Task: estimate the r2SCAN+U result for Ac2ScVO6 (P21/c).
Answer: effective mass of electrons along the crystallographic b axis 1.0 m0 and electron effective mass along a 1.2 m0